Simulation summary

- amorphous InGaZnO4 with a low mass density of 5.53 g cm⁻³, In atom (bonded to 6 O; 2.90 Å from the defect) at interstitial H (charge +1; as a hydroxyl; nearest metals Ga at 2.3 Å, In at 2.8 Å, In at 2.9 Å, In at 3.2 Å and In at 3.3 Å): HSE06 on r²SCAN geometries (remark: such values missed their lab check, which had only other elements; a learned potential made the glass) quadrupole coupling C_Q of ¹¹⁵In -100 MHz